Simulation summary

We ran r2SCAN+rVV10 on rearranged fluorinated monoclinic ZrO2(-111) with surface F, after 2-for-1 replacement of oxygen by fluorine (3.0 O replaced per nm²) (1.33 nm² supercell) (remark: a rebuilt layer, which a real surface needn't reach; from a provisional projection) and found that its mean ICOHP of the intact back bonds to F before the modification (lifted surface Zr bonded to 3 F of the added atoms) is -3.48 eV and its mean ICOHP of the intact back bonds to F after the modification (lifted surface Zr bonded to 3 F of the added atoms) is -3.63 eV.